Computed values

a-HfO2 (6.7 OH/nm²), reaction [CH3S]* + HfCp(NMe2)3 → NMe2* + [CH3S]Hf(C5H5)(NMe2)2 (HfCp(NMe2)3 = (cyclopentadienyl)tris(dimethylamido)hafnium) at a full inhibitor layer of methanethiol (bound by MeSH + OH* → CH3S* + H2O; 3.3 per nm²), less one molecule per cell,, 1.19 nm² cell, gas at 10 Pa by transition-state theory on rev-vdW-DF2//r2SCAN+rVV10 (remark: not checked against measurements; one patch of a glass that a learned potential made; with estimated vibrations) → log₁₀ of the net reaction rate per surface site (s⁻¹) at 150 °C, side reactions ignored -7.6, log₁₀ of the net reaction rate per surface site (s⁻¹) at 250 °C, side reactions ignored -7.1, log₁₀ of the net reaction rate per surface site (s⁻¹) at 350 °C, side reactions ignored -6.7
clean (110) surface of tungsten, reaction Mo(MeCp)(CO)2(NO) → O* + C8H7MoNO2* (Mo(MeCp)(CO)2(NO) = dicarbonyl(methylcyclopentadienyl)(nitrosyl)molybdenum) at a full inhibitor layer of aniline (bound by aniline → C6H6N* + ½ H2; 2.0 per nm²), 1.48 nm² cell, gas at 10 Pa by transition-state theory on rev-vdW-DF2//r2SCAN+rVV10 (remark: not checked against measurements; an upper limit; with estimated vibrations) → log₁₀ of the net reaction rate per surface site (s⁻¹) at 150 °C, side reactions ignored 4.2, log₁₀ of the net reaction rate per surface site (s⁻¹) at 250 °C, side reactions ignored 4.2, log₁₀ of the net reaction rate per surface site (s⁻¹) at 350 °C, side reactions ignored 4.1
a-SiO2 (4.1 OH/nm²), reaction O-H* + SiMe3(NMe2) → O-SiMe3* + HNMe2 (SiMe3(NMe2) = (dimethylamino)trimethylsilane), 1.45 nm² cell, gas at 10 Pa by transition-state theory on ωB97M-V//r2SCAN+rVV10 (remark: r2SCAN+rVV10 missed its lab check on sticking probabilities; one patch of a glass that a learned potential made; the saddle may be that of another motion; the slab has a lower form) → log₁₀ of the net reaction rate per surface site (s⁻¹) at 150 °C, side reactions ignored 1.6, log₁₀ of the net reaction rate per surface site (s⁻¹) at 250 °C, side reactions ignored 0.7, log₁₀ of the net reaction rate per surface site (s⁻¹) at 350 °C, side reactions ignored 0.1, log₁₀ of the net reaction rate per surface site (s⁻¹) at 450 °C, side reactions ignored -0.3
clean (0001) surface of ruthenium, reaction Ru(EtCp)(NC4H4) → C11H12NRu* + H* (by C-H scission; Ru(EtCp)(NC4H4) = (ethylcyclopentadienyl)(pyrrolyl)ruthenium) at a full inhibitor layer of acetic acid (bound by AcOH → C2H3O2* + ½ H2; 7.6 per nm²), 1.57 nm² cell, gas at 10 Pa by transition-state theory on r2SCAN+rVV10 (remark: not checked against measurements; an inhibitor lifts off the surface, over an unknown barrier; from a constrained structure, not a true saddle; includes a rearrangement of the surface; the final products' energy is unknown; the inhibitors move aside, over an unknown barrier; with estimated vibrations) → log₁₀ of the net reaction rate per surface site (s⁻¹) at 150 °C, side reactions ignored -69.6, log₁₀ of the net reaction rate per surface site (s⁻¹) at 250 °C, side reactions ignored -56.6, log₁₀ of the net reaction rate per surface site (s⁻¹) at 350 °C, side reactions ignored -47.7
a-Al2O3 (7.2 OH/nm²), reaction OH* + CF3COOH → O2CCF3* + H2O, 1.11 nm² cell, gas at 10 Pa by transition-state theory on optB88-vdW//r2SCAN+rVV10 (remark: r2SCAN+rVV10 missed its lab check on sticking probabilities; no saddle was found; one patch of a glass that a learned potential made; the slab has a lower form; with estimated vibrations) → log₁₀ of the net reaction rate per surface site (s⁻¹) at 150 °C, side reactions ignored 1.2, log₁₀ of the net reaction rate per surface site (s⁻¹) at 250 °C, side reactions ignored 1.2, log₁₀ of the net reaction rate per surface site (s⁻¹) at 350 °C, side reactions ignored 1.3, log₁₀ of the net reaction rate per surface site (s⁻¹) at 450 °C, side reactions ignored 1.4
a-Si3N4 with 4.3 NH2/nm² and 4.3 NH/nm², reaction [C11H19O2]* + Ru(tmm)(CO)3 → [C11H19O2]Ru(tmm)(CO)2* + CO (Ru(tmm)(CO)3 = tricarbonyl(trimethylenemethane)ruthenium) at a full inhibitor layer of 2,2,6,6-tetramethyl-3,5-heptanedione (enol) (bound by Hthd + NH2* → C11H19O2* + NH3; 1.7 per nm²), 1.16 nm² cell, gas at 10 Pa by transition-state theory on ωB97M-V//r2SCAN+rVV10 (remark: not checked against measurements; an unconfirmed saddle; its edge-sharing tetrahedra may be unusually reactive; one patch of a glass that a learned potential made; the slab has a lower form; with estimated vibrations) → log₁₀ of the net reaction rate per surface site (s⁻¹) at 150 °C, side reactions ignored -22.6, log₁₀ of the net reaction rate per surface site (s⁻¹) at 250 °C, side reactions ignored -18.3, log₁₀ of the net reaction rate per surface site (s⁻¹) at 350 °C, side reactions ignored -15.4
TiN(100) (clean surface), reaction MoO2Br2 → MoO2Br* + Br* at a full inhibitor layer of butanethiol (bound by BuSH → C4H9S* + ½ H2; 5.6 per nm²), less one molecule per cell,, 1.78 nm² cell, gas at 10 Pa by transition-state theory on rev-vdW-DF2//r2SCAN+rVV10 (remark: not checked against measurements; from a constrained structure, not a true saddle; its electronic state is in doubt; other bonds change too; the inhibitors move aside, over an unknown barrier; the reference layer relaxed to a lower form; the top may be a constrained point on the way into the layer; with estimated vibrations) → log₁₀ of the net reaction rate per surface site (s⁻¹) at 250 °C, side reactions ignored -4.2, log₁₀ of the net reaction rate per surface site (s⁻¹) at 400 °C, side reactions ignored -3.5, log₁₀ of the net reaction rate per surface site (s⁻¹) at 550 °C, side reactions ignored -3.5
a-WO3 surface (4.1 OH nm⁻²) representing the native oxide of tungsten, reaction C3H9OSi* + H2 → C3H10OSi + H* at a full inhibitor layer of (dimethylamino)trimethylsilane (bound by SiMe3(NMe2) + H* → SiC3H9* + C2H7N; 2.7 per nm²), 1.46 nm² cell, gas at 10 Pa by transition-state theory on rev-vdW-DF2//r2SCAN+rVV10 (remark: r2SCAN+rVV10 missed its lab check on layers' densities and losses; one patch of a glass that a learned potential made; the loss may only thin the layer; with estimated vibrations) → log₁₀ of the net reaction rate per surface site (s⁻¹) at 150 °C, side reactions ignored -24.9, log₁₀ of the net reaction rate per surface site (s⁻¹) at 250 °C, side reactions ignored -19.7, log₁₀ of the net reaction rate per surface site (s⁻¹) at 350 °C, side reactions ignored -16.2, log₁₀ of the net reaction rate per surface site (s⁻¹) at 450 °C, side reactions ignored -13.6
silicon (100) surface, 2×1 dimer reconstruction, with one hydrogen atom on each dimer atom, reaction Si-H* + Hf(MeCp)2Me(OMe) → Si-Me* + HfH(MeCp)2(OMe) (Hf(MeCp)2Me(OMe) = methoxo(methyl)bis(methylcyclopentadienyl)hafnium), 1.18 nm² cell, gas at 10 Pa by transition-state theory on HSE06-D3(BJ)//r2SCAN+rVV10 (remark: r2SCAN+rVV10 missed its lab check on sticking probabilities; with estimated vibrations) → log₁₀ of the net reaction rate per surface site (s⁻¹) at 150 °C, side reactions ignored -9.8, log₁₀ of the net reaction rate per surface site (s⁻¹) at 250 °C, side reactions ignored -8.5, log₁₀ of the net reaction rate per surface site (s⁻¹) at 350 °C, side reactions ignored -7.6, log₁₀ of the net reaction rate per surface site (s⁻¹) at 450 °C, side reactions ignored -7.0
amorphous Ta2O5 with 4.7 OH per nm², reaction O-H* + MoCl5 → O-MoCl4* + HCl at a full inhibitor layer of butanethiol (bound by BuSH + OH* → C4H9S* + H2O; 3.1 per nm²), 1.27 nm² cell, gas at 10 Pa by transition-state theory on r2SCAN+rVV10 (remark: not checked against measurements; from a constrained structure, not a true saddle; one patch of a glass that a learned potential made; other bonds change too; the reference layer relaxed to a lower form; the slab has a lower form; with estimated vibrations) → log₁₀ of the net reaction rate per surface site (s⁻¹) at 250 °C, side reactions ignored 3.6, log₁₀ of the net reaction rate per surface site (s⁻¹) at 400 °C, side reactions ignored 2.9, log₁₀ of the net reaction rate per surface site (s⁻¹) at 550 °C, side reactions ignored 2.4
clean (110) surface of molybdenum, reaction [C4H9O3P]H* + Ru(EtCp)2 → [C4H9O3P]Ru(EtCp)* + EtCpH (Ru(EtCp)2 = bis(ethylcyclopentadienyl)ruthenium) at a full inhibitor layer of butylphosphonic acid (bound by BuPO3H2 → PC4H10O3* + ½ H2; 5.9 per nm²), 1.54 nm² cell, gas at 10 Pa by transition-state theory on optB88-vdW//r2SCAN+rVV10 (remark: not checked against measurements; a structure isn't fully relaxed; from a constrained structure, not a true saddle; the final products' energy is unknown; with estimated vibrations) → log₁₀ of the net reaction rate per surface site (s⁻¹) at 150 °C, side reactions ignored -85.6, log₁₀ of the net reaction rate per surface site (s⁻¹) at 250 °C, side reactions ignored -69.5, log₁₀ of the net reaction rate per surface site (s⁻¹) at 350 °C, side reactions ignored -58.6
clean (111) surface of copper, reaction [C5H4N]* + Hf(NEtMe)4 → NEtMe* + [C5H4N]Hf(NEtMe)3* (Hf(NEtMe)4 = tetrakis(ethylmethylamido)hafnium) at a full inhibitor layer of pyridine (bound by pyridine → C5H4N* + ½ H2; 4.7 per nm²), less one molecule per cell,, 1.48 nm² cell, gas at 10 Pa by transition-state theory on optB88-vdW//r2SCAN+rVV10 (remark: not checked against measurements; a surface atom is drawn up, over an unknown barrier; from a constrained structure, not a true saddle; the final products' energy is unknown; with estimated vibrations) → log₁₀ of the net reaction rate per surface site (s⁻¹) at 150 °C, side reactions ignored -21.0, log₁₀ of the net reaction rate per surface site (s⁻¹) at 250 °C, side reactions ignored -17.8, log₁₀ of the net reaction rate per surface site (s⁻¹) at 350 °C, side reactions ignored -15.6